First-principles data

Pt2Al3 (P-3m1), at 8 GPa; DFT (r2SCAN); theoretical energy band gap: 0.00 eV
InGa3O6 (R3), +3% biaxial strain in the (0001) plane, other dimensions held; DFT (LDA); theoretical energy band gap: 1.76 eV; vs measured: (In0.25Ga0.75)2O3 (alloy): band gap 4.55 eV (PLD film)
defect chalcopyrite HgAl₂Se₄, under 2 GPa; PBE0; theoretical energy band gap: 3.23 eV
SnGe₂SiO₈ (C2/m); HSE06@PBE; theoretical energy band gap: 3.83 eV
Ge₆SeTe₅ (Cm), +1% equibiaxial strain in (001); HSE06@PBE; theoretical energy band gap: 0.66 eV
Mn₃NiN (P4/mmm), +1% strain applied along the [110] axis; DFT (r2SCAN); theoretical energy band gap: 0.00 eV
wurtzite ZnS (P6₃mc), +0.75% strain applied along the [0001] axis; HSE06@PBE; theoretical energy band gap: 3.41 eV; vs measured: unstrained ZnS (2H, P63mc): band gap 3.91 eV (2 K, gap at Gamma)
CrReS₆ (P4/m), at the lattice parameters of MoReS₆; DFT (PBEsol) (remark: doubtful); theoretical energy band gap: 0.00 eV
La2LuAlO6 (C2/m), +1.6% uniaxial strain along [001]; HSE06@PBE; theoretical energy band gap: 5.83 eV
Pb₃Mo₂O₇ (I4/mmm); HSE03; theoretical energy band gap: 0.00 eV
ordered Sc₀.₅Al₀.₅N (P4/mmm); GW (G₀W₀@PBEsol); theoretical energy band gap: 1.85 eV
B19 WIr (Pmma); DFT (PBEsol); theoretical energy band gap: 0.00 eV
InVP₂Cl₂ (Pm), (100)-plane biaxial strain: +1%, cell clamped out of plane; DFT (LDA); theoretical energy band gap: 0.21 eV
TiTaC2 (C2/m); DFT (PBEsol); theoretical energy band gap: 0.00 eV
MoPd₂NiGe₂ (P4̄m2); WC; theoretical energy band gap: 0.00 eV
PdNi₃Ag₂Sn₂ (Pm), -0.75% equibiaxial strain in (010); revPBE; theoretical energy band gap: 0.00 eV